Simulation summary

r2SCAN+rVV10 gives a neutral scandium-site vacancy (V_Sc) in Sc2Ga2GeO8 (C2/m) (26-atom cell, from the pure elements) an E_form of 13.26 eV. hybrid DFT (HSE06) predicts that the (110) surface of Zr4ZnIn (C2/m) (3.6 Å film) has a WF of 3.31 eV.